1. Zn3GaAlSe6 [R3m]: r2SCAN+D4 formation energy -0.77 eV/atom